Calculated properties

the first intermediate in the aqueous cleavage of the Si-Ge bond of SiH2(GeH3)-GeH3 (a cluster model of SiGe) by F⁻ with NH4⁺, 3 further explicit waters, etchant at 1 mol/L, its parts already together, associative path; at this point: adduct | B3LYP-D4/C-PCM | Si–Ge distance to the leaving group 2.551 angstrom | Si–F bond distance (new bond) 1.841 angstrom | ∠(new ligand–central atom–leaving group) 176 °
intermediate in the aqueous cleavage of the Si-Ge bond of Si(OH)-Ge at a corner of a ten-atom cage cut from silicon and capped with H, as on a (111) face, with Si elsewhere (a cluster model of SiGe) by water, 3 further explicit waters, in pure water, direct path with no adduct; at this point: with the bond broken and a new group on the center | B3LYP-D4/C-PCM | Si–Ge distance to the leaving group 3.231 angstrom
intermediate in the aqueous oxidation of the Si-Ge bond of Si(GeH3)(OH)2-GeH3 (a cluster model of SiGe) by H2O2, 4 further explicit waters, etchant at 1 mol/L, multistep oxidation; at this point: adduct | B3LYP-D4/C-PCM | Si–Ge distance to the leaving group 2.424 angstrom
first transition state of Si-Ge bond breaking in the wet etching of SiGe by aqueous HF2⁻ (cluster model Si(GeH3)(OH)2-GeH3), 2 further explicit waters, etchant at 1 mol/L, associative path; at this point: Si-F forms | B3LYP-D4/C-PCM | Si–Ge distance to the leaving group 2.390 angstrom | imaginary-mode frequency ν_i (magnitude) 92 cm⁻¹ | r(Si–F, forming) 2.284 angstrom | attack angle relative to the bond to the leaving group 78 °
second reaction intermediate (IM2) in the aqueous-phase Si–Ge scission of the SiGe model cluster Si(OH)3-Ge(GeH3)3 by HF, 3 further explicit waters, etchant at 1 mol/L, associative path; at this point: with the bond broken and a new group on the center | B3LYP-D4/C-PCM | Si–Ge distance to the leaving group 4.112 angstrom | Si–F bond distance (new bond) 1.607 angstrom | ∠(new ligand–central atom–leaving group) 151 °
the first transition state in the aqueous oxidation of the Si-Ge bond of Si(OH)-Ge at a corner of a ten-atom cage cut from silicon and capped with H, as on a (111) face, with Si elsewhere (a cluster model of SiGe) by peracetic acid, 3 further explicit waters, etchant at 1 mol/L, multistep oxidation; at this point: Si-O forms and H transfer | B3LYP-D4/C-PCM | Si–Ge distance to the leaving group 2.494 angstrom | imaginary-mode frequency ν_i (magnitude) 104 cm⁻¹ | r(Si–O, forming) 2.178 angstrom | attack angle relative to the bond to the leaving group 175 °
the first transition state in the aqueous oxidation of the Si-Ge bond of Si(OH)3-Ge(SiH3)3 (a cluster model of SiGe) by H2O2, 3 further explicit waters, etchant at 1 mol/L, multistep oxidation; at this point: Si-O forms and H transfer | B3LYP-D4/C-PCM | Si–Ge distance to the leaving group 2.414 angstrom | imaginary-mode frequency ν_i (magnitude) 507 cm⁻¹ | r(Si–O, forming) 2.010 angstrom | attack angle relative to the bond to the leaving group 83 °